HfZrC (Pmn21); HSE06; density of states within about 0.2 eV of the Fermi level 0.454 states/eV per atom
K2SCl4IBr (I4); Hartree-Fock; calculated band gap 6.88 eV
MgCd3STe3 (P3m1); HSE06; calculated band gap 1.63 eV
Sc5Co4Ni (P4/mmm), +1.6% uniaxial strain along [100]; HSE06 (remark: doubtful: the cells may be in different spin or electronic states, so their differences needn't come from the stated change); density of states within about 0.2 eV of the Fermi level 0.360 states/eV per atom; spin polarisation near the Fermi level 6.27 %; largest spin moment on one atom 1.506 μB; energy relative to the unstrained cell 3.186 meV/atom
Ir5Cd (P4/mmm); r²SCAN; volume 15.0 Å³ per atom
NbCu3 (P4/nmm); PET-OMat-S (machine-learned potential); bulk modulus 147 GPa
Sc6PtAl2 (P-62m); PBEsol; density of states within about 0.2 eV of the Fermi level 1.462 states/eV per atom; shear modulus (Hill average) 38.08 GPa; Young's modulus (Hill average) 97.81 GPa; elastic constant C11 131.4 GPa; elastic constant C12 51.11 GPa; elastic constant C13 56.78 GPa
V2W (P-3m1); PBEsol; resistivity times mean free path, ρλ (mean over directions) 5.315 10⁻¹⁶ Ω m²; resistivity times mean free path, ρλ (in the basal plane) 5.209 10⁻¹⁶ Ω m²; resistivity times mean free path, ρλ (along c) 5.541 10⁻¹⁶ Ω m²; Poisson's ratio (Hill average) 0.379; longitudinal speed of sound in a polycrystal 5.308 km/s; transverse speed of sound in a polycrystal 2.348 km/s